Q: What does r²SCAN give for FeAlB [Cmcm]?
A: The largest atom-resolved magnetic moment is 1.54 μ_B, the magnetization is 0.57 T, the abs(P(EF)) is 20 % and the energetic preference for ferromagnetism over the lowest-lying alternative ordering is 33 meV per magnetic atom.

Q: What does r²SCAN+rVV10 give for Zn₂Ga₄Cr₃Te₁₂ [C2/m]?
A: The enthalpy of formation is -0.4 eV atom⁻¹.